{"formula": "bare (110)-oriented tungsten surface", "case": "surface W atom (bonded to 10 W, and to Cl of the adsorbate; level with the adsorbate-free surface's top heavy atom; one of 3 alike) beside intact adsorbed SiCl4, at a coverage of 0.88/nm²", "xc": "r2SCAN on r2SCAN+rVV10 geometries", "remark": "at best metastable, as a reacted form is lower", "Q_Bader of W (ground state) [e]": 0.04, "Bader charge of W with the core hole (hole charge included) [e]": -0.54}